Calculated properties

| Compound | System | Method | Remark | Result |
|---|---|---|---|---|
| amorphous HfO2 surface at a coverage of 6.7 OH per nm² | C atom (bonded to 3 H and Al; C-Al 1.99 Å) of intact adsorbed AlMe3, coverage 0.84 per nm² | r²SCAN ΔSCF on r²SCAN+rVV10 geometries | its lab check passed, but had no case like this; one small patch, and a learned potential made the glass; a bond of the surface opens | binding energy E_b of the carbon 1s level with respect to the vacuum level of the surface without adsorbates (calibrated to one measured line) 287.97 eV |
| (101) surface of α-cristobalite SiO2 with a single-silanol density of 4.9 nm⁻² | C atom (in C4H12NOSi; bonded to 2 H, N and C; one of 2 alike) of the adsorbed product of the step O-SiH2(NEt2)* + N2O → O-SiH(NEt2)(OH)* + N2 (earlier: SiH2(NEt2)2 binds at O-H and loses NEt2 as HNEt2), coverage 0.61 per nm² | r²SCAN ΔSCF on r²SCAN+rVV10 geometries | its lab check passed, but had no case like this; the product may have lower forms | binding energy E_b of the carbon 1s level with respect to the vacuum level of the surface without adsorbates (calibrated to one measured line) 290.97 eV |
| Ru(0001) slab with an ordered (2×2) overlayer of O adatoms in threefold hcp positions (¼ monolayer) | C atom (bonded to H, O and C, and to Ru of the surface) of intact adsorbed benzaldehyde, coverage 0.99 per nm² | RPBE ΔSCF on r²SCAN+rVV10 geometries | its lab check passed, but had no case like this; a bond of the surface opens | C 1s core-level binding energy relative to E_F (calibrated against one experimental peak) 285.16 eV |
| clean TiN(100) slab | C atom (in C3H5O2; bonded to 2 O and C) of reacted EtCOOH (split into C3H5O2 (on Ti) and H (on Ti)), coverage 0.86 per nm² | PBEsol ΔSCF on r²SCAN+rVV10 geometries | its lab check passed, but had no case like this; other products may be lower | C 1s core-level binding energy relative to E_F (calibrated against one experimental peak) 287.49 eV |
| Mo(110) surface with a 1/2 ML (2×1) oxygen overlayer in threefold sites | C atom (in CH3; bonded to 3 H, and to 2 Mo of the surface) of reacted InMe3 (split into CH3In (on Mo) and 2 × CH3 (on Mo)), coverage 0.89 per nm² | RPBE ΔSCF on r²SCAN+rVV10 geometries | its lab check passed, but had no case like this; other products may be lower | C 1s core-level binding energy relative to E_F (calibrated against one experimental peak) 283.54 eV |
| clean Si(100)-p(2×2) surface with asymmetric dimers | C atom (in C2H6N; bonded to 3 H and N; one of 2 alike) of the adsorbed product of the step SiMe3(NMe2) → SiMe3* + NMe2*, coverage 0.85 per nm² | r²SCAN ΔSCF on r²SCAN+rVV10 geometries | its lab check passed, but had no case like this; the product may have lower forms | binding energy E_b of the carbon 1s level with respect to the vacuum level of the surface without adsorbates (calibrated to one measured line) 290.25 eV |